{"formula": "β-GaInO₃", "case": "(100)-oriented surface, thickness t = 6.4 Å", "xc": "DFT-LDA", "E_vac − E_VBM [eV]": 7.13}